Computed values

According to HISS, hexagonal SnMoS₂Se₂ [P6̄m2, No. 187] has a theoretical band gap of 0.6 eV.
According to SCAN, tetragonal W₂InSi₃ [P4mm, No. 99] has a volume of 15 Å³ per atom.
According to DFT-PBEsol, monoclinic Y₄GaSi₃ [Cm, No. 8] has a lowest optical phonon at the zone centre (negative if imaginary) of 107.8 cm⁻¹.
According to DFT-PBEsol, orthorhombic ordered Sn₀.₄Ge₀.₆ [Imma, No. 74] (remark: without LO-TO splitting) has a top optical phonon of 242 cm⁻¹.
According to DFT-PBEsol, monoclinic Ti₂BiSbAs₂ [Cm, No. 8] has a density of states within about 0.4 eV of the Fermi level of 0.377 states/eV per atom, a highest zone-centre vibration of the computed cell of 308.9 cm⁻¹ and an energy of mixing from Ti2BiSb3 and Ti2BiAs3 in the Fmm2 structure of 9.740 meV/atom.
At the LDA+SOC level, tetragonal CoPd₂Al₃ [P4/mmm, No. 123] shows a density of states within about 0.4 eV of the Fermi level of 0.448 states/eV per atom, a largest spin moment on one atom of 0.355 μB and a largest orbital moment on one atom, in size of 0.019 μB.
At the BEEF-vdW level, rhombohedral RbCd₄P₂As [R3̄m, No. 166] shows a volume of 27 Å³ per atom.
At the DFT-PBEsol level, cubic K₂TaRuO₆ [Fm3̄m, No. 225] (remark: doubtful) shows a lowest optical phonon at the zone centre (negative if imaginary) of 178.2 cm⁻¹.
At the PET-OMat-S (machine-learned potential) level, hexagonal Lu₄C₂SbAs [P6̄m2, No. 187] shows a volume of 20 Å³ per atom.
According to PET-MAD-S 1.6 (machine-learned potential), orthorhombic Rb₂Al₂SiGe [Amm2, No. 38] has a volume of 30 Å³ per atom.
At the DFT (r2SCAN) level, orthorhombic MgHfZnGa [Pmmm, No. 47] (+2.25% biaxial strain in the (010) plane, other dimensions held) shows a lowest optical phonon at the zone centre (negative if imaginary) of 111.4 cm⁻¹.
At the PET-OMat-S (machine-learned potential) level, tetragonal Ti₄MoIr₃ [I4/mmm, No. 139] shows an elastic constant C44 of 90.05 GPa, a Poisson's ratio (Hill average) of 0.322, a longitudinal speed of sound in a polycrystal of 5.221 km/s, a transverse speed of sound in a polycrystal of 2.678 km/s and an elastic Debye temperature of 360.9 K.
At the M06-SX level, two-layer pseudowollastonite (CaSiO3) [C2/c] shows a theoretical band gap of 6.8 eV.
According to rVV10, triclinic PdGe₂TeS₄Se [P1, No. 1] has a bulk modulus of 38 GPa.
According to DFT-PBEsol, rhombohedral Sc₂GeS [R3̄m, No. 166] has a density of states within about 0.2 eV of the Fermi level of 0.339 states/eV per atom, a mean Fermi velocity of 4.196 10⁵ m/s, a shear modulus (Hill average) of 41.82 GPa, a Young's modulus (Hill average) of 108.6 GPa, an elastic constant C11 of 127.9 GPa and an elastic constant C12 of 67.88 GPa.
At the rSCAN level, TaMo3 [P4/nmm] shows a volume of 16 Å³ per atom.
At the DFT-PBEsol level, orthorhombic Ti₃MoN₂ [Imm2, No. 44] shows a transverse speed of sound in a polycrystal of 3.815 km/s and an elastic Debye temperature of 552.1 K.
At the hybrid DFT (HSE06) level, cubic Ir₂CuAl [Fm3̄m, No. 225] (remark: without LO-TO splitting) shows a top optical phonon of 324 cm⁻¹.
According to DFT (r2SCAN), tetragonal Cd₄SnS₅ [I4/mmm, No. 139] (at 0.5 GPa) has a lattice constant a of 3.909 Å, a lattice constant c of 27.41 Å, a density of 5.778 g/cm³, a mean distance to the nearest neighbour of 2.702 Å, a shortest distance from S to its first shell of neighbours of 2.685 Å and a longest distance from S to its first shell of neighbours of 2.827 Å.
At the DFT (r2SCAN) level, monoclinic K₅AuIBr₃ [Cm, No. 8] shows a static permittivity of 5.
According to hybrid DFT (HSE06), trigonal BaSr₂Bi₂ [P3̄m1, No. 164] (remark: doubtful: two programs disagree under PBEsol) has a volume of 45 Å³ per atom.
At the PET-OMat-S+D3(BJ) (machine-learned potential) level, GaAlIn3BAs6 [Cm] shows a shear modulus (Hill average) of 32.63 GPa, a Young's modulus (Hill average) of 83.91 GPa, a highest zone-centre vibration of the computed cell of 573.3 cm⁻¹, an energy of mixing from GaAl4BAs6 and GaIn4BAs6 in the Cm structure of -12.96 meV/atom, a Poisson's ratio (Hill average) of 0.286 and a Vickers hardness (empirical estimate) of 4.927 GPa.
According to TASK, monoclinic Ca₂MgN₂ [C2/m, No. 12] (+1% biaxial strain in the (001) plane, other dimensions held) has a theoretical smallest direct gap of 1.389 eV.
According to PET-MAD-S 1.6 (machine-learned potential), trigonal LaAuZnSb₂ [P3m1, No. 156] (remark: without LO-TO splitting) has a top optical phonon of 162 cm⁻¹.
According to DFT (r2SCAN), tetragonal PbZn₄SSe₄ [I4̄m2, No. 119] (remark: without LO-TO splitting) has a top optical phonon of 290 cm⁻¹.
According to r²SCAN+rVV10, monoclinic BaPbHgO₂Br₂ [Cm, No. 8] has an energy of formation of -1.7 eV per atom.
At the SevenNet-l3i5 (machine-learned potential) level, CsKBe2Br6 [Cm] (-1.5% biaxial strain in the (100) plane) shows an energy relative to the unstrained cell of 1.197 meV/atom and a mean in-plane stress, positive in tension of -0.382 GPa.
At the r²SCAN+rVV10 level, tetragonal Ti₃MoRh₂ [P4/mmm, No. 123] shows a theoretical band gap of 0.0 eV.
At the rVV10 level, trigonal HfZr₂S₃Se₃ [P3m1, No. 156] shows an elastic constant C13 of 11.49 GPa, an elastic constant C33 of 43.00 GPa, an elastic constant C44 of 10.38 GPa and a Poisson's ratio (Hill average) of 0.241.
At the WC level, NaBeAs [P4/nmm] shows a theoretical band gap of 1.3 eV.
According to SOGGA11, SrBeSbH [P3m1] (+1.5% uniaxial strain along [0001]) has a lowest optical phonon at the zone centre (negative if imaginary) of 109.1 cm⁻¹.
At the DFT (r2SCAN) level, hexagonal VIrRh [P6₃/mmc, No. 194] shows a density of 14.02 g/cm³, a mean distance to the nearest neighbour of 2.511 Å, a lattice constant a of 4.213 Å, a lattice constant c of 5.334 Å and a mean distance from the Rh site to its 11 nearest neighbours of 2.661 Å.